Simulation summary

RPBE predicts that a sheet of CuCrO4 has an average DOS within approximately ±0.2 eV of the Fermi level of 0.417 states/eV per atom and a spin polarization P close to the Fermi level of 44.81 %.
r2SCAN predicts that L10 NiZn (space group No. 123) (uniaxially strained by -0.5% along [110]) has an average DOS within approximately ±0.2 eV of the Fermi level of 0.290 states/eV per atom.
PBEsol predicts that Re5FeSn2 (space group No. 38) (P = 15 GPa) has an average DOS within approximately ±0.2 eV of the Fermi level of 0.893 states/eV per atom, a spin polarization P close to the Fermi level of -6.66 % and a maximum spin magnetic moment on a single atom of 1.679 μB.
PBE predicts that Hf4CN3 (space group No. 166) has an average DOS within approximately ±0.2 eV of the Fermi level of 0.271 states/eV per atom.
PBE gives In2Al5 (space group No. 139) an average DOS within approximately ±0.2 eV of the Fermi level of 0.398 states/eV per atom.
LDA gives WMoCu3Al3 (space group No. 25) (uniaxially strained by -0.8% along [100]) an average DOS within approximately ±0.2 eV of the Fermi level of 0.522 states/eV per atom.
PBEsol gives Hf2VCN2 (space group No. 156) an average DOS within approximately ±0.2 eV of the Fermi level of 0.392 states/eV per atom.
LDA gives Fe3CoTe4 (space group No. 115) ((001) biaxial strain, ε∥ = +3%, ε⊥ = 0) (remark: doubtful) an average DOS within approximately ±0.2 eV of the Fermi level of 0.640 states/eV per atom, a spin polarization P close to the Fermi level of 6.18 % and a maximum spin magnetic moment on a single atom of 2.595 μB.
r2SCAN predicts that PdMoSe4 (space group No. 10) has an average DOS within approximately ±0.2 eV of the Fermi level of 0.610 states/eV per atom.
PBEsol gives RuCoSi4 (space group No. 123) an average DOS within approximately ±0.2 eV of the Fermi level of 0.411 states/eV per atom.
PBEsol predicts that BaPtCd (space group No. 187) has an average DOS within approximately ±0.2 eV of the Fermi level of 0.363 states/eV per atom, an average electron speed at the Fermi level of 5.655 10⁵ m/s, a Voigt–Reuss–Hill shear modulus of 9.04 GPa, a Young's modulus (Voigt–Reuss–Hill average) of 25.62 GPa, an elastic constant C11 of 88.40 GPa and an elastic constant C12 of 84.65 GPa.
r2SCAN gives AgAl2Au (space group Cmmm) an average DOS within approximately ±0.2 eV of the Fermi level of 0.248 states/eV per atom and an average electron speed at the Fermi level of 9.376 10⁵ m/s.
PBE gives PtPdNi2Si4 (space group Pm) (+0.8% biaxial strain in the (010) plane) an average DOS within approximately ±0.2 eV of the Fermi level of 0.269 states/eV per atom.
SCAN gives CoCuAl2 (space group No. 123) (P = 2.5 GPa) an average DOS within approximately ±0.2 eV of the Fermi level of 0.275 states/eV per atom, an average electron speed at the Fermi level of 7.480 10⁵ m/s, a spin polarization P close to the Fermi level of 4.97 % and a maximum spin magnetic moment on a single atom of 0.707 μB.
PW91 gives NaCl-type cadmium(II) selenide (remark: doubtful) an average DOS within approximately ±0.2 eV of the Fermi level of 0.189 states/eV per atom.
MS2 predicts that B2 ZrRu has an average DOS within approximately ±0.2 eV of the Fermi level of 0.260 states/eV per atom and an average electron speed at the Fermi level of 8.049 10⁵ m/s.
r2SCAN gives C15 ScAl2 (space group Fd-3m) (+3% biaxial strain in the (001) plane) an average DOS within approximately ±0.2 eV of the Fermi level of 0.576 states/eV per atom, a strain-induced change in total energy of 21.87 meV atom⁻¹ and an average in-plane stress (σxx + σyy)/2 (tensile > 0) of 6.068 GPa.
PBE predicts that Co3Mn2S2 (space group No. 166) (biaxially strained by -3% in the (0001) plane) has an average DOS within approximately ±0.2 eV of the Fermi level of 0.766 states/eV per atom, a spin polarization P close to the Fermi level of 68.14 % and a maximum spin magnetic moment on a single atom of 3.515 μB.
revPBE predicts that molybdenum monophosphide (space group No. 187) (biaxially strained by -2% in the (0001) plane) has an average DOS within approximately ±0.2 eV of the Fermi level of 0.374 states/eV per atom, an average electron speed at the Fermi level of 6.403 10⁵ m/s, a strain-induced change in total energy of 13.27 meV atom⁻¹ and an average in-plane stress (σxx + σyy)/2 (tensile > 0) of -7.457 GPa.
r2SCAN predicts that Ti2Nb3Mo3 (space group Pmm2) has an average DOS within approximately ±0.2 eV of the Fermi level of 1.179 states/eV per atom.
PBE gives MnFe4Co3 (space group Pm) (-0.5% uniaxial strain along [001]) an average DOS within approximately ±0.2 eV of the Fermi level of 0.867 states/eV per atom, a spin polarization P close to the Fermi level of 3.34 % and a maximum spin magnetic moment on a single atom of 2.585 μB.
PBE+D2 gives NiPd2In (space group No. 216) an average DOS within approximately ±0.2 eV of the Fermi level of 0.547 states/eV per atom and an average electron speed at the Fermi level of 4.912 10⁵ m/s.
PBEsol predicts that NbAl (space group No. 12) has an average DOS within approximately ±0.2 eV of the Fermi level of 0.634 states/eV per atom.
LAK gives NbZr2O6 (space group Immm) (-0.8% biaxial strain in the (001) plane) an average DOS within approximately ±0.2 eV of the Fermi level of 0.682 states/eV per atom, a strain-induced change in total energy of 1.973 meV atom⁻¹ and an average in-plane stress (σxx + σyy)/2 (tensile > 0) of -3.242 GPa.